Q: What does r2SCAN+rVV10 give for the reaction O-H* + TiI4 → O-TiI3* + HI (first ligand exchange) on α-cristobalite SiO2(101) with 4.9 single silanols per nm² (1.63 nm² cell)?
A: The zero-point correction to the activation barrier (from the adsorbed state) is -0.12 eV, the zero-point correction to the transition-state energy (relative to the separated reactants) is -0.11 eV, the zero-point correction to the adsorption energy before reaction is 0.01 eV and the zero-point correction to the reaction energy (from the separated reactants to the separated products) is -0.16 eV.

Q: What does r2SCAN+rVV10 give for the reaction C5H5* + H* → CpH (ligand's removal by adsorbed hydrogen; following CpH → C5H5* + H*) on unpassivated Ru(0001) surface (surface supercell of 1.01 nm²)?
A: The zero-point correction to the activation barrier is -0.02 eV and the zero-point correction to the reaction energy (to the separated products) is 0.11 eV.

Task: estimate the r2SCAN+rVV10 result for the etch step (*Si)2(*SiH)Si(CH3) + HF(g) → (*Si)2SiF(CH3) + *SiH2 (HF breaking the Si-Si dimer bond) on Si(100)-(2×1):H with one H per dimer atom (in-plane cell area of 1.18 nm²).
Answer: zero-point correction to the activation barrier (from the adsorbed state) -0.13 eV, zero-point correction to the transition-state energy (relative to the separated reactants) -0.08 eV, zero-point correction to the adsorption energy before reaction 0.05 eV and zero-point correction to the reaction energy (from the separated reactants to the product) 0.03 eV

Task: estimate the r2SCAN+rVV10 result for the reaction PH3(g) → PH2* + H* (dissociative adsorption) at the two atoms of one dimer (bare Ge and bare Ge) on H-terminated Ge(001)-(2×1) except at the reaction site (surface supercell of 2.56 nm²).
Answer: zero-point correction to the activation barrier (from the adsorbed state) -0.11 eV, zero-point correction to the transition-state energy (relative to the separated reactants) -0.02 eV, zero-point correction to the adsorption energy before reaction 0.08 eV and zero-point correction to the reaction energy (from the separated reactants to the product) 0.04 eV

Q: What does r2SCAN+rVV10 give for the etch step *AlF2 + HF(g) → *AlF2-F + H (on 1 O) (HF splitting its H-F bond) on fluorinated α-Al2O3(0001), with 5.1 terminal F and 5.1 bridging F per nm² (in-plane cell area of 1.37 nm²)?
A: The zero-point correction to the activation barrier (from the adsorbed state) is -0.02 eV, the zero-point correction to the transition-state energy (relative to the separated reactants) is 0.05 eV and the zero-point correction to the adsorption energy before reaction is 0.07 eV.

Task: estimate the r2SCAN+rVV10 result for the etch step *ReO3 + *F → ReO3F(g) (the Re is an adatom, and takes F from the terrace) on F-covered Re(0001) (1.0 F atoms per nm² on the terrace) (cell area 1.05 nm²).
Answer: zero-point correction to the activation barrier -0.02 eV and zero-point correction to the reaction energy (to the separated products) 0.03 eV

Q: What does r2SCAN+rVV10 give for the reaction N-Hf(NEtMe)3* + NH3 → N-Hf(NH2)(NEtMe)2* + HNEtMe (co-reactant's ligand exchange; following N-H* + Hf(NEtMe)4 → N-Hf(NEtMe)3* + HNEtMe; the grafted Hf is bonded to one NH and one NH2 of the surface) on β-Si3N4(0001) with 6.0 NH2 and 6.0 NH per nm² (1.50 nm² cell)?
A: The zero-point correction to the activation barrier (from the adsorbed state) is -0.16 eV, the zero-point correction to the transition-state energy (relative to the separated reactants) is -0.06 eV, the zero-point correction to the adsorption energy before reaction is 0.10 eV and the zero-point correction to the reaction energy (from the separated reactants to the separated products) is 0.05 eV.

Q: What does r2SCAN+rVV10 give for the reaction Al(CH3)3(g) + NH2* → NH(Al(CH3)2)* + CH4(g) (exchange with a surface group; the two bonds swap partners) at a surface Ga atom on GaN(0001) surface with spectator H adatoms away from the reaction site (H coverage of 3/4 monolayer, adjacent Ga-H group, surface supercell of 1.05 nm²) (remark: other bonds change too; the surface rearranged as it relaxed)?
A: The zero-point correction to the activation barrier (from the start of the path) is -0.13 eV, the zero-point correction to the transition-state energy (relative to the separated reactants) is -0.03 eV and the zero-point correction to the reaction energy (from the separated reactants to the separated products) is 0.00 eV.

Task: estimate the r2SCAN+rVV10 result for the reaction SiCl2(g) + Cl* → SiCl3* (insertion in a surface bond) at a surface Si atom on chlorine-covered silicon (001)-2×1 surface with a single subsurface germanium atom immediately under the reacting site (surface supercell of 2.36 nm²).
Answer: zero-point correction to the activation barrier (from the adsorbed state) 0.00 eV, zero-point correction to the transition-state energy (relative to the separated reactants) 0.02 eV, zero-point correction to the adsorption energy before reaction 0.01 eV and zero-point correction to the reaction energy (from the separated reactants to the product) 0.07 eV

Q: What does r2SCAN+rVV10 give for the reaction Cl* + H* → HCl(g) (recombinative desorption) at the two atoms of one dimer (Si-Cl and Si-H) on otherwise H-covered Si0.25Ge0.75(001)-2×1 (2.51 nm² cell) (remark: one random arrangement of the alloy)?
A: The zero-point correction to the activation barrier is -0.05 eV and the zero-point correction to the reaction energy (to the separated products) is -0.08 eV.

Q: What does r2SCAN+rVV10 give for the etch step (*C)3SiH + HF(g) + HF(g) → (*C)3SiF + HF(g) + H2(g) (HF replacing H, with a second HF as the proton's relay) on H-terminated 4H-SiC(0001) (one H per surface Si atom) (in-plane cell area of 0.98 nm²) (remark: on the hexagonally stacked one of this polytype's two terraces)?
A: The zero-point correction to the activation barrier (from the adsorbed state) is -0.07 eV, the zero-point correction to the transition-state energy (relative to the separated reactants) is 0.04 eV, the zero-point correction to the co-adsorption energy of both molecules before reaction is 0.10 eV and the zero-point correction to the reaction energy (from the separated reactants to the separated products) is -0.13 eV.

Q: What does r2SCAN+rVV10 give for the etch step *In + *PH + HF(g) + NH3(g) → *In-F + *PH-H + NH3(g) (HF splitting its H-F bond over In and PH, with NH3 as the proton's relay) on InP(100)-(2×2), ending in P dimers with one H each (1.39 nm² cell)?
A: The zero-point correction to the activation barrier (from the adsorbed state) is -0.09 eV, the zero-point correction to the transition-state energy (relative to the separated reactants) is 0.05 eV, the zero-point correction to the co-adsorption energy of both molecules before reaction is 0.14 eV and the zero-point correction to the reaction energy (from the separated reactants to the separated products) is 0.01 eV.